amorphous InGaO_x (In/Ga = 1/2), Ga atom (neighbours O at 1.83, 1.87, 1.89 and 2.24 Å; H at 1.72 Å; nearest metal Ga at 2.85 Å; 1.72 Å from the defect) at an O vacancy holding one H (charge -1; as H on metal; the missing O was bonded to 1 In and 3 Ga; nearest metals Ga at 1.7 Å, Ga at 1.9 Å, Ga at 2.2 Å, In at 2.5 Å and Ga at 3.4 Å) by LAK ΔSCF on r²SCAN geometries (remark: not checked against measurements; a learned potential made the glass; it may ionize in a larger cell; metals trap two of the electrons, and in HSE06 such forms are almost never as stable as charge +1; without the cell's charged background, about 0.2 eV higher per unit of positive charge) -> gallium 2p core-level binding energy minus its mean value in the film without defects -0.06 eV
amorphous In-Ga-Zn oxide (In:Ga:Zn = 3:2:1), Ga atom (neighbours O at 1.88, 1.94, 1.99, 2.14 and 2.19 Å; H at 1.73 Å; nearest metal In at 2.89 Å; 1.73 Å from the defect) at interstitial H (charge -1; as H on metal; nearest metals Ga at 1.7 Å, Ga at 1.9 Å, Ga at 2.8 Å, Ga at 2.9 Å and In at 3.3 Å) by LAK ΔSCF on r²SCAN geometries (remark: not checked against measurements; a learned potential made the glass; usually not the lowest form at this charge; without the cell's charged background, about 0.2 eV higher per unit of positive charge) -> gallium 2p core-level binding energy minus its mean value in the film without defects -0.31 eV
amorphous Ga-Zn oxide (Ga:Zn = 1:2), metal atom (of those within 4 Å) whose 1s level changes most at an O vacancy (charge +2) by LAK ΔSCF on r²SCAN geometries (remark: not checked against measurements; a learned potential made the glass; without the cell's charged background, about 0.2 eV higher per unit of positive charge; some sites include a lasting rearrangement of the glass) -> Ga 2p XPS binding-energy shift from the element's average in the defect-free film (mean over 6 Ga-occupied sites) 0.39 eV, minimum Ga 2p core-level binding-energy shift over 6 Ga sites (relative to the Ga mean in the defect-free film) -0.33 eV, Ga 2p core-level shift (CLS) from the mean Ga 2p BE of the defect-free film, maximum across the 6 sites that are Ga 0.90 eV, mean Ga 2p binding energy of the 3 sites bound to 3 O minus that of all Ga atoms in the defect-free film 0.74 eV, mean Ga 2p binding energy of the 3 sites bound to 4 O minus that of all Ga atoms in the defect-free film 0.04 eV
amorphous Ga2O3, Ga atom (with a share of the trapped electrons; neighbours O at 1.91, 2.01, 2.01, 2.09 and 2.13 Å; nearest metal Ga at 2.73 Å; 1.72 Å from the defect) at an O vacancy (charge 0; the missing O was bonded to 4 Ga; nearest metals Ga at 1.2 Å, Ga at 1.7 Å, Ga at 2.2 Å, Ga at 2.5 Å and Ga at 3.5 Å) by HSE06 ΔSCF on r²SCAN geometries (remark: not checked against measurements; a learned potential made the glass) -> gallium 2p core-level binding energy minus its mean value in the film without defects -0.57 eV
zinc-blende GaSb [F-43m], vacancy of Ga next to a vacancy of Sb, charge -2, atom: Ga with 4 Sb at 2.64 to 2.68 Å, 4.2 Å from the defect by PBEsol ΔSCF on r²SCAN geometries (remark: such values missed their lab check, which had only other elements; one k-point can split like atoms by about 0.3 eV) -> ΔE$_B$(Ga 2p) relative to the perfect crystal -0.55 eV
amorphous InGaO_x (In/Ga = 1/5), Ga atom (neighbours O at 1.77, 1.87, 1.88 and 2.06 Å; nearest metal Ga at 2.95 Å; 2.31 Å from the defect) at an O vacancy (charge +2; the missing O was bonded to 1 In and 2 Ga; nearest metals Ga at 2.1 Å, Ga at 2.3 Å, In at 2.4 Å, Ga at 3.1 Å and Ga at 3.2 Å) by r²SCAN ΔSCF (remark: not checked against measurements; a learned potential made the glass; includes a lasting rearrangement of the glass; without the cell's charged background, about 0.2 eV higher per unit of positive charge) -> gallium 2p core-level binding energy minus its mean value in the film without defects 0.06 eV
fully strained Al$_{0.25}$Ga$_{0.75}$N epilayer on GaN(0001), Ga atom (bonded to 3 N at 1.96 to 2.06 Å and 1 Ga at 2.76 Å; 2.3 Å from the defect's centre; 0.9 Å into the GaN from the interface at the Ga face (0001) of GaN) at an N vacancy with added F (charge 0; 2.2 Å into the GaN from the interface at the Ga face (0001) of GaN) in a stack by HSE06 ΔSCF (remark: atoms' shifts narrowly missed their lab check; one small model of the interface; the alloy is an ordered stand-in) -> Ga 2p CLS vs. the mean BE in the defect-free GaN interior -0.26 eV
amorphous In-Ga-Zn-O (In:Ga:Zn = 1:4:1), Ga atom (with a share of the trapped electrons; neighbours O at 1.92, 1.96 and 1.98 Å; nearest metal In at 2.78 Å; 1.61 Å from the defect) at an O vacancy (charge 0; the missing O was bonded to 3 In and 1 Ga; nearest metals Ga at 1.6 Å, In at 1.8 Å, In at 2.6 Å, In at 2.7 Å and Ga at 3.2 Å) by HSE06 ΔSCF on r²SCAN geometries (remark: not checked against measurements; a learned potential made the glass) -> gallium 2p core-level binding energy minus its mean value in the film without defects -0.18 eV
a-SiO$_2$ on a-InGaZnO$_4$, Ga atom (bonded to 4 O at 1.83 to 1.90 Å; 2.4 Å from the defect's centre; 6.0 Å into the amorphous InGaZnO4 from the other interface) at an O vacancy with added H (charge +3; 6.3 Å into the amorphous InGaZnO4 from the interface) in a stack by HSE06 ΔSCF (remark: atoms' shifts narrowly missed their lab check; one small model of the interface; includes a wider rearrangement of the stack; an unsure alignment; atoms move off their sites; the passivant doesn't stay bonded at the defect) -> Ga 2p core-level shift (CLS) referenced to the same atom in the defect-free cell 0.98 eV
amorphous InGaZnO$_4$ generated with a cooling rate of 3 K/ps, Ga atom (with a share of the trapped electrons; neighbours O at 1.89, 1.89 and 1.99 Å; nearest metal Zn at 2.50 Å; 1.43 Å from the defect) at an O vacancy with one H 2.4 Å away (charge -1; as H on metal; the missing O was bonded to 2 Ga and 1 Zn; the metals nearest to the vacant site are Zn at 1.4 Å, Ga at 1.4 Å, Ga at 2.0 Å, Zn at 3.4 Å and Zn at 3.7 Å) by HSE06 ΔSCF on r²SCAN geometries (remark: not checked against measurements; a learned potential made the glass; it may ionize in a larger cell; metals trap two of the electrons, and in HSE06 such forms are almost never as stable as charge +1; without the cell's charged background, about 0.2 eV higher per unit of positive charge) -> gallium 2p core-level binding energy minus its mean value in the film without defects -0.89 eV
amorphous Ga-Zn oxide (Ga:Zn = 5:1), Ga atom (neighbours O at 1.79, 1.79, 1.88 and 1.95 Å; nearest metal Ga at 2.62 Å; 2.44 Å from the defect) at an O vacancy (charge +2; the missing O was bonded to 2 Ga and 1 Zn; nearest metals Zn at 2.1 Å, Ga at 2.4 Å, Ga at 2.6 Å, Ga at 2.9 Å and Ga at 3.2 Å) by LAK ΔSCF on r²SCAN geometries (remark: not checked against measurements; a learned potential made the glass; without the cell's charged background, about 0.2 eV higher per unit of positive charge) -> gallium 2p core-level binding energy minus its mean value in the film without defects 0.57 eV
amorphous GaZnO_x (Ga/Zn = 2/1), Ga atom (with a share of the trapped electrons; neighbours O at 1.89, 1.95 and 1.98 Å; nearest metal Ga at 2.64 Å; 1.38 Å from the defect) at an O vacancy (charge 0; the missing O was bonded to 3 Ga; nearest metals Ga at 1.4 Å, Ga at 1.5 Å, Ga at 2.8 Å, Ga at 3.4 Å and Ga at 3.6 Å) by LAK ΔSCF on r²SCAN geometries (remark: not checked against measurements; a learned potential made the glass; includes a lasting rearrangement of the glass) -> gallium 2p core-level binding energy minus its mean value in the film without defects -0.09 eV